formula	symmetry	case	functional	remark	result
homogeneous gas-phase protolytic reaction between ScCl2F and HF producing ScClF2 and HCl	-	-	CCSD(T)//ωB97X-D3(BJ)	the same calculation in ωB97M-V missed its lab check on transition metals' reaction enthalpies	ΔrH(298 K) -13.6 kJ mol⁻¹
surface dissociation step CH2CH* + * → CH2C* + H* on Si/Ti-terminated Ti5Si3(0001)	-	-	harmonic transition-state theory on r2SCAN+rVV10//rev-vdW-DF2	the same calculation in rev-vdW-DF2 missed its lab check on barriers; run without spin, with rev-vdW-DF2's change with spin added; the program warned about an electronic state; an adsorbed atom has sunk below the surface	300 °C reverse rate constant per site at unit coverages, log10(k/s⁻¹) -2.8
alpha-Al2O3	R-3c	vacancy–Zn complex (v_Al–Zn_Al), charge -2, spin 1, about C1 symmetry, nucleus: Al with 6 O at 1.80 to 2.06 Å, 1.87 Å from the atom with the most spin	DD-PBE0 on HSE06 geometries	the isotropic part lacks core polarization	isotropic hyperfine parameter a for ²⁷Al -9.81 MHz; ²⁷Al dipolar hyperfine coupling b (A∥ = a_iso + 2b) 0.60 MHz
2H-WSe2	P63/mmc	Re on W's site next to a vacancy of Se, 2H polytype, at the measured lattice, charge -1	r2SCAN	such values missed their lab check, which had only other elements	mean initial-state Se 3d binding energy shift of 2 atoms at 2.5 Å from the defect centre, relative to the pristine crystal -0.26 eV; mean initial-state W 4f binding energy shift of 2 atoms at 2.5 Å from the defect centre, relative to the pristine crystal -0.63 eV; initial-state chemical shift of the selenium 3d binding energy for one atom 2.7 Å from the centre of the defect, referenced to the perfect lattice -0.45 eV; mean initial-state Se 3d binding energy shift of 2 atoms at 3.4 Å from the defect centre, relative to the pristine crystal -0.47 eV; mean initial-state W 4f binding energy shift of 2 atoms at 3.5 Å from the defect centre, relative to the pristine crystal -0.29 eV; mean initial-state Se 3d binding energy shift of 2 atoms at 3.5 Å from the defect centre, relative to the pristine crystal -0.26 eV
rutile SnO2(110), hydroxylated with 4.7 terminal OH/nm² and 4.7 bridging OH/nm²	-	reaction O-H* + TiCl4 → O-TiCl3* + HCl (first ligand exchange), 1.29 nm² supercell	RPBE//r2SCAN+rVV10	r2SCAN+rVV10 missed its lab check on barriers; includes a rearrangement after desorption; sensitive to the slab's thickness; the saddle may be that of another motion	energetic span δE, max(Ej − Ei) with state j after state i, desorption included 0.80 eV
hydroxylated monoclinic HfO2(-111), with 2.3 terminal OH and 2.3 bridging OH per nm²	-	Si atom (bonded to 2 H, and to O and Hf of the surface) of intact adsorbed SiH2, coverage 0.76 per nm²	r2SCAN ΔSCF on r2SCAN+rVV10 geometries	its lab check passed, but had no case like this	Si 2p3/2 core ionization energy (relative to the vacuum level of the surface with no adsorbate, calibrated using one experimental peak) 104.90 eV
amorphous In-Ga-Zn-O (In:Ga:Zn = 2:1:3)	-	Ga atom (bonded to 4 O; 3.66 Å from the defect) at an O vacancy with two H 3.6 and 3.9 Å away (charge +2; as one H on metal and a hydroxyl; the missing O was bonded to 1 In and 3 Zn; the metals nearest to the vacant site are Zn at 1.7 Å, Zn at 2.2 Å, Zn at 2.2 Å, In at 2.5 Å and Zn at 3.0 Å)	r2SCAN	not checked against measurements; a learned potential made the glass; without the cell's charged background, about 0.2 eV higher per unit of positive charge; with the core hole its sign may differ	Ga 1s binding energy shift in the initial-state approximation, relative to the Ga mean in the pristine film 0.24 eV; change in the atom's initial-state Ga 1s binding energy on introducing the defect 0.04 eV
homogeneous gas-phase protolytic reaction between Zn(C2H5)2 and H2O2 producing Zn(C2H5)(OOH) and C2H6	-	-	PBE0-D3(BJ)//ωB97X-D3(BJ)	the same calculation in ωB97M-V missed its lab check on activation energies	enthalpic barrier at 298 K from infinitely separated reactants along the singlet reaction path 47.2 kJ mol⁻¹
a-In-Ga-O (cation ratio In:Ga = 2:1)	-	O atom (bonded to 3 In and 1 Ga; 3.31 Å from the defect) at interstitial H (charge -1; as a hydroxyl; nearest metals In at 2.8 Å, In at 2.9 Å, Ga at 2.9 Å, In at 3.0 Å and In at 3.1 Å)	LAK on r2SCAN geometries	such values missed their lab check; a learned potential made the glass; metals trap two of the electrons, and in HSE06 such forms are almost never as stable as charge +1; includes a lasting rearrangement of the glass	C_Q(¹⁷O) 2.76 MHz
a-InGaZnO4 (6.9 OH/nm²)	-	surface In atom (bonded to 5 O, and to O of the adsorbate; 1.2 Å below the adsorbate-free surface's top heavy atom) beside the adsorbed product of the step O-Sn(OMe)3* + H2O → O-Sn(OH)(OMe)2* + MeOH (earlier: Sn(OMe)4 monomer binds at O-H and loses OMe as MeOH), 0.86 nm⁻² coverage	HSE06 ΔSCF on r2SCAN+rVV10 geometries	its lab check passed, but had no case like this; one small patch, and a learned potential made the glass; the surface is metastable, as it has a lower form; its calibration, in a metal, may not carry over; the product may have lower forms	In 3d5/2 core ionization energy (relative to the vacuum level of the surface with no adsorbate, calibrated using one experimental peak) 449.61 eV
amorphous Ni5Al3 (a-Ni5Al3)	-	melt-quench structure, initially aligned spins, no thermal disorder	LDA + Kubo-Greenwood on PBEsol geometries	the same calculation in PBEsol missed its lab check on glasses; a learned potential made the glass	ρ_res of the spin channel aligned with the starting moments alone 170 micro-ohm cm; spin-channel residual resistivity, antiparallel to the starting moments 170 micro-ohm cm
monoclinic ZrO2 of space group P21/c doped with Sc at a 6.25% cation-site fraction and Cl at a 3.12% anion-site fraction	-	fully relaxed Zr30Sc2O62Cl2 supercell, one special quasi-random structure	PBEsol	-	orientationally averaged static dielectric constant, clamped cell 21.3; lowest principal static κ at fixed strain 17.6; second-largest principal static permittivity at constant strain 22.4; largest principal static dielectric constant at fixed strain 23.8
the reaction Cu(hfac)2(g) + SiH(CH3)3(g) → Cu(s) + Si(CH3)3(OC(CF3)(CHC(CF3)(O)))(g) + Hhfac(g)	-	Hhfac: hexafluoroacetylacetone (enol), hfac: hexafluoroacetylacetonate	r2SCAN+rVV10//rev-vdW-DF2	this method missed its lab check, putting depositions too far uphill	electronic energy change of the reaction, ΔE -1.37 eV; reaction Gibbs energy at 200 °C with all gaseous species at partial pressures of 1 bar -1.47 eV; reaction Gibbs energy at 300 °C with all gaseous species at partial pressures of 1 bar -1.50 eV; reaction Gibbs energy at 400 °C with all gaseous species at partial pressures of 1 bar -1.54 eV
reaction H2* → 2 H* on Al/Ir-terminated IrAl(110) precovered with 3.9 Al per nm²	-	supercell area of 1.02 nm²	optB88-vdW//rev-vdW-DF2	not checked against measurements	reaction energy with each species adsorbed separately -1.20 eV
unsupported (010) nanosheet comprising 6 cationic layers of orthorhombic Pca21-ZrO2	-	polar axis c, 2×1 cell, bare, 1 Ti for Zr per 54 Å² cell, dopants in the outermost cation layer	r2SCAN+rVV10	not checked against measurements	average effective coordination number (ECN) of titanium atoms 4.3; mean titanium bond length ⟨d⟩ 1.890 Å; average Bader charge of Ti 2.27 e; average bond vector change in regions remote from the dopants 0.00 Å
a-Ga-Zn-O (cation ratio Ga:Zn = 1:2)	-	H atom (of a hydroxyl; nearest O at 0.968 and 2.71 Å; its O has Zn at 2.06 Å (which has 4 O), Zn at 2.08 Å (4 O), Zn at 2.08 Å (4 O)) at interstitial H (charge -1; as a hydroxyl; nearest metals Zn at 2.4 Å, Zn at 2.6 Å, Zn at 2.6 Å, Zn at 2.6 Å and Zn at 2.7 Å)	HSE06 on r2SCAN geometries	such values missed their lab check, which had only other elements; a learned potential made the glass; metals trap two of the electrons, and in HSE06 such forms are almost never as stable as charge +1; includes a lasting rearrangement of the glass	²H C_Q 0.295 MHz; EFG asymmetry parameter η 0.04
amorphous In-Ga-Zn oxide (In:Ga:Zn = 3:2:1)	-	In atom (bonded to 6 O; 2.92 Å from the defect) at interstitial H (charge -1; as H on metal; nearest metals Ga at 1.7 Å, Zn at 1.7 Å, Ga at 2.4 Å, In at 2.9 Å and In at 2.9 Å)	r2SCAN	not checked against measurements; a learned potential made the glass; usually not the lowest form at this charge; without the cell's charged background, about 0.2 eV higher per unit of positive charge; with the core hole its sign may differ	In 1s binding energy shift in the initial-state approximation, relative to the In mean in the pristine film 0.10 eV; change in the atom's initial-state In 1s binding energy on introducing the defect -0.27 eV
amorphous In-Ga-Zn-O (In:Ga:Zn = 1:4:1)	-	O atom (bonded to 1 In and 2 Ga; 3.01 Å from the defect) at an O vacancy holding two H (charge +2; as one H on metal and a hydroxyl; the missing O was bonded to 1 In, 1 Ga and 1 Zn; nearest metals Ga at 2.1 Å, Zn at 2.2 Å, In at 2.7 Å, Ga at 2.8 Å and Zn at 3.1 Å)	LAK on r2SCAN geometries	such values missed their lab check; a learned potential made the glass	C_Q(¹⁷O) 6.15 MHz
heavily vanadium-doped β-Ga2O3 (C2/m) with dopants occupying 8.33% of the gallium sites (3.2×10²¹ atoms/cm³)	-	ordered neutral dopants, site CN = 6 (O neighbors), undoped-host lattice (r2SCAN), w/o SOC	r2SCAN	not checked against measurements	mean energy of the second-lowest minority-spin V d level in the conduction band above the valence band edge 6.06 eV; second-lowest minority-spin V d conduction-band level, bottom above the VBM 5.34 eV; second-lowest minority-spin V-d level in the conduction band, top edge vs. VBM 7.74 eV; filling fraction of the second-lowest V d level in the conduction band for the minority spin 0.0 %; V weight of the second-lowest minority-spin V d state in the conduction band 60 %
Si	P63/mmc	hexagonal-diamond structure, in shear on (10-10) along [-12-10], other stresses relaxed	r2SCAN	-	shear component of the Cauchy stress at an imposed shear strain of 21% 10.8 GPa; shear component of the Cauchy stress at an imposed shear strain of 24.5% 11.2 GPa; shear component of the Cauchy stress at an imposed shear strain of 28% 11.1 GPa; shear component of the Cauchy stress at an imposed shear strain of 31.5% 10.3 GPa
hydroxylated α-quartz SiO2(10-10) with 7.6 vicinal silanols nm⁻²	-	etch step (*O)2SiF2 + HF(g) + NH3(g) → (*O)SiF3 + *OH + NH3(g) (HF breaking the Si-O back bond, with NH3 as the proton's relay; once the site has reacted with 1 HF), cell area 1.31 nm²	transition-state theory on RPBE//r2SCAN+rVV10	r2SCAN+rVV10 missed its lab check on barriers; a lower path may exist; a proton is already shared or passed in the adsorbed state	log10 of the elementary-step rate constant in s⁻¹ from the adsorbed state at T = 25 °C -5.2; log10 of the elementary-step rate constant in s⁻¹ from the adsorbed state at T = 250 °C 2.7; log10 of the elementary-step rate constant in s⁻¹ from the adsorbed state at T = 600 °C 6.9
gaseous GaH(NH3)	-	name: amminehydridogallium	G0W0@ωB97X-D3(BJ)//ωB97X-D3(BJ)	not checked against measurements	IE of occupied level 2, numbered from the top with degenerate levels merged 11.0 eV; IE of occupied level 3, numbered from the top with degenerate levels merged 13.8 eV; IE of occupied level 4, numbered from the top with degenerate levels merged 17.7 eV; IE of occupied level 5, numbered from the top with degenerate levels merged 25.0 eV; IE of occupied level 6, numbered from the top with degenerate levels merged 28.8 eV
clean (110) surface of tungsten	-	O atom (bonded to H, and to 3 W of the surface) of intact adsorbed OH, 0.88 nm⁻² coverage	PBEsol ΔSCF on r2SCAN+rVV10 geometries	not checked against measurements	EB(O 1s) + Φ(adsorbate-free surface) − EB(O 1s of O bonded to 2 H in gas-phase H2O) -2.16 eV
HfZrO4	Pc	Al on Zr's site next to Ta on Hf's site, polar orthorhombic phase, Hf and Zr in alternate (001) planes, charge +1, spin 1/2, about C1 symmetry, nucleus: Zr with 7 O at 2.04 to 2.30 Å, 3.67 Å from the atom with the most spin	DD-PBE0 on HSE06 geometries	hardly checked against measurements for such a metal; a lower, rearranged state exists; the isotropic part is numerically unsure by about 3 MHz; the isotropic part lacks core polarization	⁹¹Zr isotropic hyperfine coupling constant 2.83 MHz
a 4-atom Pd cluster on monolayer 1T-HfS2	-	unreacted with the surface	r2SCAN+rVV10	this method missed its lab check	heaped or upright form energy, taken relative to the flat-lying form 1.31 eV
hexagonal La2O3(0001) + 11.6 HF/nm² (adsorbed on the bare surface)	-	1.20 nm² supercell	r2SCAN+rVV10	a rebuilt layer, which a real surface needn't reach	back bonds broken per computational cell 35
monoclinic ZrO2	P21/c	Ti on Zr's site next to interstitial O, charge -2, atom: O with 3 Zr at 2.07 to 2.20 Å and 5 O at 2.38 to 2.63 Å, part of the defect	HSE06 ΔSCF on r2SCAN geometries	such values missed their lab check	O 1s BE shift referenced to the mean over O sites in the pristine host -1.36 eV
amorphous Ga-Zn oxide (Ga:Zn = 1:5)	-	O atom (neighbours Zn at 1.95 Å (which has 4 O), Zn at 1.97 Å (4 O), Zn at 2.01 Å (4 O), Ga at 2.05 Å (3 O); 2.4 Å from the defect) at an O vacancy holding one H (charge -1; as H on metal; the missing O was bonded to 2 Ga and 1 Zn; nearest metals Ga at 1.4 Å, Ga at 1.6 Å, Zn at 1.7 Å, Zn at 3.2 Å and Zn at 3.3 Å)	r2SCAN	not checked against measurements; a learned potential made the glass; it may ionize in a larger cell; metals trap two of the electrons, and in HSE06 such forms are almost never as stable as charge +1; without the cell's charged background, about 0.2 eV higher per unit of positive charge; with the core hole its sign may differ	O 1s binding energy shift in the initial-state approximation, relative to the O mean in the pristine film -0.16 eV; change in the atom's initial-state O 1s binding energy on introducing the defect -0.63 eV
HfO2 on GaN(0001)	-	Ga atom (bonded to 4 N at 1.86 to 2.05 Å; 1.9 Å from the defect's centre; 1.5 Å into the GaN from the interface at the N face (000-1) of GaN) at an N dangling bond (backed by three Ga) (charge -1; 1.1 Å into the GaN from the interface at the N face (000-1) of GaN) in a stack	HSE06	one small model of the interface	ground-state intrinsic atomic orbital (IAO) charge on the gallium atom 0.81 e
surface reaction Al(CH3CH(CH2)CH3)Cl(ads) → Al(CH3CH(CH2)CH3)(ads) + Cl(ads) on RuAl(110) with Al/Ru termination	-	-	optB88-vdW//rev-vdW-DF2	the same calculation in rev-vdW-DF2 missed its lab check	forward activation barrier from the adsorbed reactant 0.24 eV
an isolated pair of neutral Re and Ir atoms	-	lowest electronic state found, positive if the Ir end is positive	scalar-relativistic r2SCAN	-	μ(R = 0.45 Å) -0.81 D; μ(R = 0.5 Å) -1.26 D; μ(R = 0.6 Å) -1.65 D; μ(R = 0.7 Å) 0.63 D; μ(R = 0.8 Å) 0.66 D; μ(R = 0.9 Å) -1.60 D
m-HfO2(001)/a-SiO2 heterostructure	-	O atom (bonded to 4 Hf at 2.08 to 2.27 Å; 2.6 Å from the defect's centre; 2.5 Å into the monoclinic HfO2 from the interface) at an O vacancy (charge +2; 3.4 Å into the monoclinic HfO2 from the interface) in a stack	r2SCAN ΔSCF on HSE06 geometries	atoms' shifts narrowly missed their lab check; one small model of the interface; atoms move off their sites; the defect has rebonded away from its first site	ΔEB(O 1s) relative to the average inside defect-free monoclinic HfO2 1.01 eV